1. Mg4ZnSiAl4 [Pmmm], 1 + 1 superlattice: PET-OMAD-S (machine-learned potential) average volume per atom 17.9 Å3/atom
2. ordered ZnSe0.5S0.5 [No. 123], 1/1 SL: GGA-PBEsol average volume per atom 17.1 Å3/atom
3. ZnAuPtNi [No. 123], 2/2 SL: r²SCAN average volume per atom 14.2 Å3/atom
4. Zn2Rh2Ir2TiTa [No. 115], 1/1 SL: r²SCAN average volume per atom 14.4 Å3/atom